{"compound": "TiZr2SnS8", "space_group": "C2/m", "method": "DFT-PBEsol", "average distance d_avg from Sn to the 6 nearest atoms [angstrom]": 2.579, "average distance d_avg from Zr to the 6 nearest atoms [angstrom]": 2.550}
{"compound": "Ga2TeSe", "space_group": "P3m1, trigonal", "system": "nanosheet, 3L", "method": "DFT (LDA)", "remark": "doubtful", "EA [eV]": 4.06}
{"compound": "KAlSiO4", "space_group": "P31c, trigonal", "system": "substitutional Ga impurity at the Si site (Ga_Si), sublattice concentration 1/6", "method": "DFT-r2SCAN", "lattice constant a [angstrom]": 5.200, "unit-cell parameter c [angstrom]": 8.814, "average of the 4 shortest interatomic distances from the doping site [angstrom]": 1.821, "change in cell volume per atom [%]": 2.346}
{"compound": "Sb2Se2Te", "space_group": "R3m, rhombohedral", "system": "nanosheet, 1-layer", "method": "DFT-HSE06", "remark": "doubtful", "ionization potential [eV]": 5.80}
{"compound": "lithium nitride", "space_group": "P6/mmm, hexagonal", "system": "substitutional C impurity at the N site (C_N), +1% biaxial strain in the (0001) plane, 1/8 doping", "method": "r2SCAN+D4", "remark": "doubtful: it includes the strain energy of another functional's geometry", "ΔE_sub [eV]": 4.10}
{"compound": "SnGeSiN4", "space_group": "P21/m, monoclinic", "system": "neutral Ge antisite on the Si site (Ge_Si), 28-atom supercell, elemental reference states", "method": "DFT-PBE", "energy of formation [eV]": 2.31}
{"compound": "NbWSe2Te2", "space_group": "P3m1, trigonal", "system": "substitutional In impurity at the W site (In_W), sublattice concentration 1/4", "method": "rev-vdW-DF2", "D(E) averaged from about 0.4 eV below to about 0.4 eV above E_F [states/eV per atom]": 0.695}
{"compound": "titanium dioxide", "space_group": "P3121, trigonal", "system": "substitutional Nb impurity at the Ti site (Nb_Ti), sublattice concentration 1/9", "method": "DFT-PBEsol", "lattice constant a [angstrom]": 5.758, "unit-cell parameter c [angstrom]": 6.318, "average of the 4 shortest interatomic distances from the doping site [angstrom]": 1.851, "change in cell volume per atom [%]": 2.069}
{"compound": "Li2AgIn(110) surface", "space_group": "F-43m, cubic", "system": "film thickness 9.2 Å", "method": "DFT-PBEsol", "D(E) averaged from about 0.2 eV below to about 0.2 eV above E_F [states/eV per atom]": 0.299}
{"compound": "B2Nb2SO7", "space_group": "Cm, monoclinic", "method": "DFT (LDA)", "remark": "doubtful: it includes the strain energy of another functional's geometry", "BNbO4–BNbS4 mixing energy (I41/amd endmembers as reference) [meV atom⁻¹]": 179.3}
{"compound": "dhcp Co", "space_group": "P63/mmc", "system": "(0001) surface, 13.9 Å film", "method": "DFT-PBEsol", "net spin moment [μB per atom]": 1.68}
{"compound": "Ta2NbV3N6", "space_group": "P-6, hexagonal", "method": "DFT-r2SCAN", "theoretical electronic band gap [eV]": 0.00}